Simulation summary

Within HSE06, a carbon–cadmium defect pair (CN–CdGa) in hexagonal GaN (remark: C_N–Cd_Ga(+4) may not be converged) is found to have a metastable trap level E$_t$ − E$_v$ (4+/3+) of 1.39 eV and a metastable trap depth E$_c$ − E$_t$ (4+/3+) of 1.81 eV.
Within HSE06, C on O's site next to F on O's site in monoclinic HfO2 (space group P21/c) (remark: C_O–F_O(+5) may not be converged) is found to have a total spin moment for q = +5 of 0 μ_B.
Within r2SCAN+U, Mn$_4$OF$_6$(201) (space group P4$_2$/nmc, tetragonal) (terminated by 3 F, with O, 3 F and 4 Mn beneath) is found to have a height of occupied surface states above the valence-band maximum (VBM) of 0.13 eV and an isotropic part of the surface stress tensor (positive for tension) of 1.8 N/m.
Within r²SCAN, a (001) slab of samsonite (MnAg$_4$Sb$_2$S$_6$) (S-terminated, with Sb beneath) is found to have a local magnetic moment of the topmost Mn atoms of 4.38 μ_B.
GaMg$_2$Ca(001) (space group Cmcm, orthorhombic) (Mg-terminated, with CaGa beneath) was studied in r²SCAN, where its isotropic part of the surface stress tensor (positive for tension) equals 0.4 N/m.
A statistically disordered mixed crystal of ZnGe$_{0.125}$Si$_{0.875}$P$_2$ (space group I$\bar{4}$2d, tetragonal) was studied in HSE06, where its theoretical SOC-corrected band gap equals 1.99 eV and its theoretical band gap bowing parameter equals 0.04 eV.
The (010) surface of Sr4Te3S (space group P2/c) (ending in Sr2TeS over 2 Sr, from the bulk band edges) was studied in r2SCAN+rVV10, where its E$_{vac}$ − E$_{VBM}$ equals 4.40 eV.
Within r2SCAN+rVV10 with HSE06 band edges, nitrogen substituting for selenium (NSe) in GaCuLa$_2$Se$_5$ (space group Cmc2$_1$, orthorhombic) (site 4a at 0 0.29 0.03) is found to have an acceptor ionization energy (0/−) of 0.61 eV and a trap depth E$_c$ − E$_t$ (0/−) of 0.79 eV.
TcPuB$_4$(010) (space group Pbam, orthorhombic) (terminated by 2 B, with Pu beneath) was studied in r²SCAN, where its B surface-atom displacement along the outward normal, referenced to the slab center equals -0.15 Å.
Within r2SCAN+rVV10, the (010) surface of C6H2Cl4InN2S4 (space group Cmcm) (ending in 2 N over 4 S and 2 Cl, from the bulk band edges) is found to have an E$_{vac}$ − E$_{VBM}$ of 5.49 eV.
Within r²SCAN, Cu$_3$TmBa$_2$O$_6$(101) (space group P4/mmm, tetragonal) (CuO-terminated, with Ba beneath) is found to have an E$_{vac}$ − E$_F$ of 3.52 eV.
Within r2SCAN with HSE06 band edges, cobalt substituting for indium (CoIn) in orthorhombic InLaO$_3$ (in the growth that favours it most) is found to have a formation energy (E$_F$ = E$_g$/2) of 0.75 eV.
Within r2SCAN with HSE06 band edges, a tellurium vacancy (VTe) in AlYTeO$_6$ (space group P$\bar{3}$1c, trigonal) (in the growth that favours it most) is found to have a formation energy in the -5 charge state with the Fermi level at the valence band maximum of 26.53 eV and a formation energy in the -6 charge state with the Fermi level at the valence band maximum of 31.62 eV.
Nickel substituting for magnesium (Ni$_\text{Mg}$) in VMgAgO$_4$ (space group Pnma, orthorhombic) was studied in r2SCAN with HSE06 band edges (remark: further charges may be stable), where its no. of unpaired electrons for defect charge +1 equals 1, its no. of unpaired electrons for defect charge 0 equals 2 and its no. of unpaired electrons for defect charge -1 equals 1.
Within r2SCAN with HSE06 band edges, C on N's site in Sr2TaN3 (space group C2/c) (site 4e at 0 0.58 0.25) (remark: further charges may be stable) is found to have a FWHM at 300 K of the luminescence from electron capture by a centre of charge 0 of 0.40 eV.
Within r2SCAN+rVV10, Ce$_3$IBr$_7$ (space group P3m1, trigonal) is found to have a net magnetization of 0.11 T and a spin polarization of the density of states at the Fermi level of 100 %.
Bi$_3$Sr(110) (space group Pm$\bar{3}$m, cubic) (SrBi-terminated, with 2 Bi beneath and, on the other side, terminated by 2 Bi, with SrBi beneath) was studied in r2SCAN+rVV10, where its average surface energy equals 0.62 J/m2 and its tensile surface stress averaged over both faces and all in-plane directions equals 0.5 N/m.
Nitrogen substituting for oxygen (N$_\text{O}$) in VAlO$_4$ (space group P$\bar{1}$, triclinic) (site 2i at 0.16 0.37 0.67) was studied in HSE06, where its acceptor ionization energy (0/−) equals 2.30 eV and its trap depth E$_c$ − E$_t$ (0/−) equals 2.42 eV.
Within HSE06, magnesium substituting for copper (MgCu) in AlGaCu$_2$Se$_2$S$_2$ (space group C2, monoclinic) (site 2a at 0 0 0) (remark: further charges may be stable) is found to have a trap level E$_t$ − E$_v$ (+/−) of 2.14 eV and a trap depth E$_c$ − E$_t$ (+/−) of 0.04 eV.
Within HSE06, silicon substituting for aluminum (Si$_\text{Al}$) in V$_3$AlO$_9$ (space group C2/c, monoclinic) (remark: further charges may be stable) is found to have a trap level E$_t$ − E$_v$ (+/0) of 3.16 eV and a donor ionization energy (+/0) of 0.74 eV.
A random alloy of RhAl0.75Mn0.25 (space group Pm-3m) was studied in r²SCAN, where its formation energy per atom equals -1.02 eV/atom.
Within r2SCAN with HSE06 band edges, aluminum substituting for magnesium (AlMg) in HgMg$_3$S$_4$ (space group Pmn2$_1$, orthorhombic) (site 2a at 0 0.17 0, in the growth that favours it most) (remark: further charges may be stable) is found to have a formation energy in the +1 charge state with the Fermi level at the valence band maximum of -1.87 eV, a formation energy in the 0 charge state with the Fermi level at the valence band maximum of 0.90 eV, a formation energy in the -1 charge state with the Fermi level at the valence band maximum of 4.33 eV, a formation energy in the -2 charge state with the Fermi level at the valence band maximum of 7.82 eV and a formation energy in the -3 charge state with the Fermi level at the valence band maximum of 10.96 eV.
Within r²SCAN, Ga$_2$IrRhSr(001) (space group I$\bar{4}$m2, tetragonal) (Ga-terminated, with RhIr beneath and, on the other side, Sr-terminated, with Ga beneath) is found to have an average surface energy of 1.11 J/m2 and a tensile surface stress averaged over both faces and all in-plane directions of 0.5 N/m.
TiGe$_2$O$_6$(11$\bar{1}$) (space group C2/c, monoclinic) (O-terminated, with Ge beneath) was studied in r²SCAN, where its O surface-atom displacement along the outward normal, referenced to the slab center equals -0.12 Å.
Within HSE06, Sn$_2$O$_3$(0001) (space group R$\bar{3}$, rhombohedral) (Sn-terminated, with 3 O beneath, from the bulk band edges) is found to have an E$_{vac}$ − E$_{CBM}$ of 2.27 eV.
Within HSE06, LiRbBr$_2$(001) (space group Cmcm, orthorhombic) (terminated by a half-occupied layer of Br, with RbLiBr beneath, from the bulk band edges) is found to have an E$_{vac}$ − E$_{CBM}$ of 2.28 eV.
Within r2SCAN+rVV10 with HSE06 band edges, a selenium antisite on the sulfur site (SeS) in CdHgSeS (space group R3m, rhombohedral) (in the growth that favours it most) (remark: Its formation energy is below zero at every Fermi level, so either the crystal takes up this defect in bulk, or a competing phase that would limit it isn't listed) is found to have a formation energy (E$_F$ = E$_g$/2) of -0.11 eV.
Sulfur substituting for fluorine (SF) in BiB$_2$O$_4$F (space group P3$_2$, trigonal) was studied in r2SCAN with HSE06 band edges, where its FWHM at 300 K of the luminescence from electron capture by a centre of charge 0 equals 0.63 eV.
Within HSE06, interstitial H in Ba2YGaTe5 (space group Cmc21) (remark: further charges may be stable) is found to have a trap level E$_t$ − E$_v$ (+/−) of 1.03 eV and a trap depth E$_c$ − E$_t$ (+/−) of 0.05 eV.
IrBa$_3$O$_7$ (space group P4/mbm, tetragonal) was studied in r²SCAN, where its density of states at the Fermi energy including spin-orbit interaction equals 0.37 per eV per atom.
O vacancy in Mg2V2O7 (space group P-1) (site 2i at 0.32 0.26 0.23) was studied in r2SCAN with HSE06 band edges (remark: further charges may be stable), where its zero-phonon line for hole capture in charge state +1 equals 2.71 eV, its relaxation energy for hole capture in charge state +1 equals 0.95 eV, its mean phonon energy of the q → q + 1 hole-capture transition with q = +1 equals 87 meV, its lower bound to the Huang-Rhys S factor for hole capture at a centre in charge state +1 equals 10.9, its classical energy barrier for hole capture by multiphonon emission at charge +1 equals 0.81 eV and its PL band maximum ħω_max for radiative capture of a VBM hole in charge state +1 equals 1.76 eV.
Within HSE06, NbTa$_2$O$_7$F(120) (space group Cmmm, orthorhombic) (O-terminated, with TaO beneath, from the bulk band edges) is found to have an E$_{vac}$ − E$_{VBM}$ of 7.70 eV.